First-principles data

4H-SiC (space group P6_3mc, No. 186), V_{Si}-H_{i} pair, energetically preferred configuration in each charge state by r²SCAN (remark: not checked against measurements) -> Ω_rel at q = 0 3.8 Å^3, slope of the defect formation energy versus biaxial strain in the (001) plane (tensile positive) for charge state 0 -78 meV/%, strain derivative of the defect formation energy for uniaxial stress along [100] (tensile strain positive), charge state 0, minimum over defect orientations -48 meV/%, highest slope of formation energy vs. tensile strain among defect orientations, uniaxial stress along [100], charge 0 -23 meV/%
theta-Al2O3, N_{O}-H_{i} pair, energetically preferred configuration in each charge state by r²SCAN (remark: the pair may not be bound; not checked against measurements) -> relaxation volume for q = -2, EF at the VBM 10.1 Å^3, relaxation volume ΔV_rel of the -2 charge state, Fermi energy at the conduction band edge -4.3 Å^3, linear strain dependence of the formation energy under in-plane biaxial tension on (001), defect charge -2, Fermi level pinned at the valence band edge -161 meV/%, formation energy change per unit tensile strain under [100] uniaxial stress, q = -2, EF at the valence band maximum -66 meV/%
monoclinic HfO2 (space group P21/c), Mg on Hf's site next to Y on Hf's site, in its lowest form at each charge by HSE06 (remark: not checked against measurements) -> relaxation volume for q = -1, EF at the VBM 6.1 Å^3, relaxation volume ΔV_rel of the -1 charge state, Fermi energy at the conduction band edge 6.0 Å^3, linear strain dependence of the formation energy under in-plane biaxial tension on (001), defect charge -1, Fermi level pinned at the valence band edge -164 meV/%, formation energy change per unit tensile strain under [100] uniaxial stress, q = -1, EF at the valence band maximum -135 meV/%
α-GaN, Sc_{Ga}-N_{i} pair, energetically preferred configuration in each charge state by HSE06 (remark: not checked against measurements) -> relaxation volume for q = -1, EF at the VBM 16.4 Å^3, relaxation volume ΔV_rel of the -1 charge state, Fermi energy at the conduction band edge 10.3 Å^3, linear strain dependence of the formation energy under in-plane biaxial tension on (001), defect charge -1, Fermi level pinned at the valence band edge -390 meV/%, rate of change of the formation energy with uniaxial-stress tensile strain along [100], q = -1, Fermi energy at the valence band edge, lowest value over orientations -202 meV/%, upper limit over orientations of the formation energy vs. tensile strain slope, uniaxial stress along [100], charge -1, Fermi energy at the valence band edge -77 meV/%